formula  case  theory  q_Bader(Cr) [e]  Hirshfeld spin moment of Cr [Bohr magnetons]  net magnetic moment (spin) [Bohr magnetons]  d_min(Cr–S) [angstrom]  d_min(Cr–Mo) [angstrom]
single Cr atom on unsupported 1H-phase MoS2 monolayer with a Mo vacancy and three of the S atoms bonded to it also missing, cut from the upper face  where it lands from above  r2SCAN+rVV10  0.95  2.73  2  2.26  2.74